Calculated properties

With DFT-LDA, we obtain for Y,Nb-codoped polar orthorhombic HfO<sub>2</sub> (Pca2₁) with 6.25% Y and 6.25% Nb on the cation sites (zero external stress, random alloy modelled by one Hf<sub>28</sub>Y<sub>2</sub>Nb<sub>2</sub>O<sub>64</sub> SQS) (remark: not checked against measurements) a calculated band gap (counting any defect levels) of 3.16 eV.
With r²SCAN+rVV10, we obtain for a 180° wall with an (010) wall plane in the polar o-phase (Pca2_1) of Hf<sub>0.5</sub>Zr<sub>0.5</sub>O<sub>2</sub> (with the tetragonal pattern kept and the polar layers in register, cations ordered in planes that alternate along c, at -1% biaxial strain across the polar axis) (remark: not checked against measurements) a calculated band gap (of a single domain, on the supercell's k-mesh) of 4.53 eV, a calculated band gap (with the walls, on the supercell's k-mesh) of 4.44 eV, an E<sub>VBM</sub> − E<sub>VBM</sub>(single domain) of 0.10 eV and a ΔE<sub>CBM</sub> (vs. single domain) of 0.02 eV.
Calculations on Ce-doped m-Hf<sub>0.5</sub>Zr<sub>0.5</sub>O<sub>2</sub> (P21/c), 9.38 cat% Ce (zero external stress, random alloy modelled by one Zr<sub>15</sub>Hf<sub>14</sub>Ce<sub>3</sub>O<sub>64</sub> SQS) with HSE06 on r²SCAN+rVV10 geometries (remark: not checked against measurements) yield a calculated band gap (counting any defect levels) of 4.06 eV.
With r²SCAN+rVV10, we obtain for w-AlN with a 180° domain wall on (11-20) (armchair polarity-inversion boundary at +3% biaxial strain across the c axis) (remark: not checked against measurements; small changes of the gap are unreliable) a calculated band gap (of a single domain, on the supercell's k-mesh) of 4.26 eV, a calculated band gap (with the walls, on the supercell's k-mesh) of 4.15 eV, an E<sub>VBM</sub> − E<sub>VBM</sub>(single domain) of 0.08 eV and a ΔE<sub>CBM</sub> (vs. single domain) of -0.03 eV.
With r²SCAN+rVV10, we obtain for wurtzite-type AlN with lithium substituted on 2.08% and titanium on 4.17% of the cation sites (zero external stress, random alloy modelled by one Al<sub>45</sub>Ti<sub>2</sub>LiN<sub>48</sub> SQS) (remark: the same calculation in HSE06 missed its lab check) a calculated band gap (counting any defect levels) of 2.63 eV.
Calculations on w-Al<sub>0.75</sub>Sc<sub>0.25</sub>N:(Hf,C) with Hf substituting 8.33% of cations and C substituting 8.33% of anions (zero stress, single Al<sub>32</sub>Sc<sub>12</sub>Hf<sub>4</sub>C<sub>4</sub>N<sub>44</sub> SQS, homogeneous polarization switching via the nonpolar h-BN-like phase) with HSE06 on r²SCAN+rVV10 geometries yield a calculated band gap (at the transition state) of 2.27 eV.
Calculations on Y,F-codoped polar orthorhombic ZrO<sub>2</sub> (Pca2₁) with Y on 12.5% of cation sites and F on 6.25% of anion sites (0 GPa, one Zr<sub>28</sub>Y<sub>4</sub>O<sub>60</sub>F<sub>4</sub> quasirandom supercell, spatially uniform +P to −P switching, tetragonal pathway) with HSE06 on r²SCAN+rVV10 geometries (remark: the tetragonal structure is distorted) yield a calculated band gap (at the transition state) of 5.62 eV.
Calculations on wurtzite Al<sub>0.67</sub>Sc<sub>0.33</sub>N containing 16.7 at.% lanthanum relative to total cations ((0001) film biaxially strained by -3%, one Al<sub>24</sub>Sc<sub>16</sub>La<sub>8</sub>N<sub>48</sub> SQS, P reversal in 48 f.u., lowest path found, path unconstrained) with HSE06 on r²SCAN+rVV10 geometries yield a calculated band gap (at the transition state) of 3.41 eV.
Calculations on layered hexagonal phase of AlN containing calcium at 33.3% and tantalum at 16.7% of the cation sites, constrained to stay flat (zero external stress, random alloy modelled by one Al<sub>24</sub>Ca<sub>16</sub>Ta<sub>8</sub>N<sub>48</sub> SQS) with HSE06 on r²SCAN+rVV10 geometries (remark: this method missed its lab check) yield a calculated band gap (counting any defect levels) of 2.45 eV.
With r²SCAN+rVV10, we obtain for polar orthorhombic (Pca21) ZrO2 with Ca on 3.12% of the cation sites and compensating vacancies on 1.56% of the O sites ((111) film at +2% biaxial strain, one quasi-random Zr31CaO63 cell) (remark: not checked against measurements) a calculated band gap (counting any defect levels) of 3.90 eV.
With HSE06 hybrid DFT, we obtain for tetragonal (P42/nmc) HfO2 with La on 6.25% of the cation sites, Al on 6.25% of the cation sites and compensating vacancies on 3.12% of the O sites (stress-free, one quasi-random Hf28La2Al2O62 cell) (remark: not checked against measurements; the tetragonal cell is distorted, and is tetragonal only on average) a calculated band gap (counting any defect levels) of 5.66 eV.
With HSE06 on r²SCAN+rVV10 geometries, we obtain for monoclinic ZrO<sub>2</sub>, space group P21/c, doped with neodymium (6.25% of cation sites) and containing 1.56% compensating oxygen vacancies (in-plane cell vectors of the polar phase's (111) plane scaled by 0% biaxial strain, own orientation of lowest energy, one special quasi-random Zr<sub>30</sub>Nd<sub>2</sub>O<sub>63</sub> cell) (remark: not checked against measurements; 4f levels left out) a calculated band gap (counting any defect levels) of 4.82 eV.
With r²SCAN+rVV10, we obtain for layered hexagonal phase of GaN containing magnesium at 8.33% and zirconium at 8.33% of the cation sites, constrained to stay flat (zero external stress, random alloy modelled by one Ga<sub>40</sub>Mg<sub>4</sub>Zr<sub>4</sub>N<sub>48</sub> SQS) (remark: the same calculation in HSE06 missed its lab check) a calculated band gap (counting any defect levels) of 1.77 eV.
Calculations on Zn+V co-substituted AlN in the zinc blende structure (cation site fractions: Zn 16.7%, V 8.33%) (zero external stress, random alloy modelled by one Al<sub>36</sub>Zn<sub>8</sub>V<sub>4</sub>N<sub>48</sub> SQS) with HSE06 on r²SCAN+rVV10 geometries (remark: this method missed its lab check; a structure has almost no gap, so the k-mesh may be too coarse) yield a calculated band gap (counting any defect levels) of 0.74 eV.
Calculations on polar Pca2₁ ZrO<sub>2</sub> containing Ba on 3.12% of cation sites together with compensating O-site vacancies on 1.56% of O sites ((001)-oriented film at +2% epitaxial strain, biaxial, one Zr<sub>31</sub>BaO<sub>63</sub> special quasirandom structure, uniform switching through the t-phase) with HSE06 on r²SCAN+rVV10 geometries (remark: the tetragonal structure is no minimum here, so the path may pass by others) yield a calculated band gap (at the transition state) of 5.17 eV.
With HSE06 on r²SCAN+rVV10 geometries, we obtain for C-doped m-HfO<sub>2</sub> (P21/c), 3.12 cat% C (zero external stress, random alloy modelled by one Hf<sub>31</sub>CO<sub>64</sub> SQS) (remark: not checked against measurements) a calculated band gap (counting any defect levels) of 5.62 eV.
Calculations on sphalerite-structure AlN:Sc (20.8 at.% of cations) (zero external stress, random alloy modelled by one Al<sub>38</sub>Sc<sub>10</sub>N<sub>48</sub> SQS) with DFT (PBEsol) (remark: the same calculation in HSE06 missed its lab check) yield a calculated band gap (counting any defect levels) of 2.93 eV.
Calculations on P21/c Hf<sub>0.5</sub>Zr<sub>0.5</sub>O<sub>2</sub> co-doped with 3.12% Gd and 3.12% Sc on the cation sublattice, charge-compensated by vacancies on 1.56% of O sites (zero external stress, random alloy modelled by one Hf<sub>15</sub>Zr<sub>15</sub>GdScO<sub>63</sub> SQS) with DFT (PBEsol) (remark: not checked against measurements; 4f levels left out) yield a calculated band gap (counting any defect levels) of 3.59 eV.
With HSE06 on r²SCAN+rVV10 geometries, we obtain for layered hexagonal phase of AlN containing zinc at 8.33% and silicon at 8.33% of the cation sites, constrained to stay flat (pinned to the wurtzite polymorph's (0001) surface mesh, biaxial in-plane strain of +2%, cation disorder from a single Al<sub>40</sub>Zn<sub>4</sub>Si<sub>4</sub>N<sub>48</sub> SQS) (remark: this method missed its lab check) a calculated band gap (counting any defect levels) of 4.44 eV.
With DFT (PBEsol), we obtain for antipolar Pbca-HfO<sub>2</sub> with 3.12% of the host cations replaced by tin (zero external stress, random alloy modelled by one Hf<sub>31</sub>SnO<sub>64</sub> SQS) (remark: not checked against measurements) a calculated band gap (counting any defect levels) of 3.91 eV.
Calculations on polar Pca2₁ ZrO<sub>2</sub> containing Ni on 9.38% of cation sites together with compensating O-site vacancies on 4.69% of O sites (no applied stress, one quasirandom Zr<sub>29</sub>Ni<sub>3</sub>O<sub>61</sub> supercell, lowest-energy route found for polarity inversion of 32 f.u., path unconstrained) with HSE06 on r²SCAN+rVV10 geometries yield a calculated band gap (at the transition state) of 4.42 eV.
With DFT (PBEsol), we obtain for N-doped tetragonal (P42/nmc) Hf<sub>0.5</sub>Zr<sub>0.5</sub>O<sub>2</sub> with N on 3.12% of anion sites and charge-compensating O vacancies on 1.56% of O sites (zero external stress, random alloy modelled by one Hf<sub>16</sub>Zr<sub>16</sub>O<sub>61</sub>N<sub>2</sub> SQS) (remark: not checked against measurements) a calculated band gap (counting any defect levels) of 3.70 eV.
With HSE06 on r²SCAN+rVV10 geometries, we obtain for polar Pca2₁ HfO<sub>2</sub> containing Mg on 3.12% of cation sites together with compensating O-site vacancies on 1.56% of O sites (0% biaxially strained (001) film, disorder represented by a single Hf<sub>31</sub>MgO<sub>63</sub> SQS, concerted polarization flip, polar and spacer layers exchanging roles) a calculated band gap (at the transition state) of 5.16 eV.
With HSE06 on r²SCAN+rVV10 geometries, we obtain for polar Pca2₁ HfO<sub>2</sub> containing Al on 6.25% of cation sites together with compensating O-site vacancies on 1.56% of O sites ((001) film, ε<sub>xx</sub> = ε<sub>yy</sub> = -3%, single SQS cell (Hf<sub>30</sub>Al<sub>2</sub>O<sub>63</sub>)) (remark: not checked against measurements) a calculated band gap (counting any defect levels) of 5.54 eV.
With HSE06 hybrid DFT, we obtain for wurtzite AlN containing 33.3 at.% yttrium relative to total cations (zero external stress, random alloy modelled by one Al<sub>32</sub>Y<sub>16</sub>N<sub>48</sub> SQS) (remark: this method missed its lab check) a calculated band gap (counting any defect levels) of 3.93 eV.
Calculations on oxygen-deficient antipolar Pbca ZrO<sub>2</sub> with cation fractions of 3.12% Y and 3.12% Sc compensated by vacancies at 1.56% of the oxygen positions (zero external stress, random alloy modelled by one Zr<sub>30</sub>YScO<sub>63</sub> SQS) with r²SCAN+rVV10 (remark: not checked against measurements) yield a calculated band gap (counting any defect levels) of 3.85 eV.
Calculations on non-polar orthorhombic (Pbcn) HfO2 with Al on 12.5% of the cation sites and compensating vacancies on 3.12% of the O sites, with the dopants clustered on neighbouring sites (stress-free, Hf28Al4O62 cell) with HSE06 on r²SCAN+rVV10 geometries (remark: not checked against measurements) yield a calculated band gap (counting any defect levels) of 5.71 eV.
With HSE06 on r²SCAN+rVV10 geometries, we obtain for polar Pca2₁ HfO<sub>2</sub> containing Y on 12.5% of cation sites together with compensating O-site vacancies on 3.12% of O sites (zero external stress, random alloy modelled by one Hf<sub>28</sub>Y<sub>4</sub>O<sub>62</sub> SQS) (remark: not checked against measurements) a calculated band gap (counting any defect levels) of 5.41 eV.
With HSE06 on r²SCAN+rVV10 geometries, we obtain for rock salt Ga0.75Sc0.25N with La on 8.33% of the cation sites (stress-free, one quasi-random Ga32Sc12La4N48 cell) (remark: this method missed its lab check) a calculated band gap (counting any defect levels) of 2.73 eV.
Calculations on zinc blende AlN with Mg on 16.7% of the cation sites and Si on 16.7% of the cation sites (stress-free, one quasi-random Al32Mg8Si8N48 cell) with HSE06 on r²SCAN+rVV10 geometries (remark: this method missed its lab check) yield a calculated band gap (counting any defect levels) of 3.86 eV.
Calculations on Zn+Ta co-substituted GaN in the zinc blende structure (cation site fractions: Zn 16.7%, Ta 8.33%) (zero external stress, random alloy modelled by one Ga<sub>36</sub>Zn<sub>8</sub>Ta<sub>4</sub>N<sub>48</sub> SQS) with r²SCAN+rVV10 (remark: the same calculation in HSE06 missed its lab check) yield a calculated band gap (counting any defect levels) of 1.09 eV.
With HSE06 on r²SCAN+rVV10 geometries, we obtain for Gd,Nb-codoped polar orthorhombic ZrO<sub>2</sub> (Pca2₁) with 3.12% Gd and 3.12% Nb on the cation sites (no applied stress, one quasirandom Zr<sub>30</sub>GdNbO<sub>64</sub> supercell, lowest-energy route found for polarity inversion of 32 f.u., path unconstrained) (remark: 4f levels left out) a calculated band gap (at the transition state) of 4.93 eV.